germanium (Ge) (Fd-3m, no. 227), ordered alloy with Mg substituting for 1 of 16 Ge atoms, neutral Ge15Mg cell of symmetry F-43m, in shear on (111) along [11-2], other stresses relaxed by r²SCAN => d(Ge–Ge) (most elongated Ge–Ge bond, shear strain γ = 0%) 2.450 angstrom, d(Ge–Ge) (most elongated Ge–Ge bond, shear strain γ = 1.4%) 2.456 angstrom, d(Ge–Ge) (most elongated Ge–Ge bond, shear strain γ = 3.5%) 2.462 angstrom, d(Ge–Ge) (most elongated Ge–Ge bond, shear strain γ = 7%) 2.473 angstrom, d(Ge–Ge) (most elongated Ge–Ge bond, shear strain γ = 10.5%) 2.485 angstrom, d(Ge–Ge) (most elongated Ge–Ge bond, shear strain γ = 14%) 2.499 angstrom